Computed values

InAlN2 (R-3m), shear strain of +2.25% between the [1-100] and [0001] directions
functional: DFT (LDA)
total energy per atom referenced to zero strain: 2.100 meV atom⁻¹
shear stress τ: 2.917 GPa